Simulation summary

ZnAuNiY in R3m | SevenNet-l3i5 (machine-learned potential) | compression modulus 92 GPa
AlNbZrC in P6₃mc | DFT-PBEsol | compression modulus 160 GPa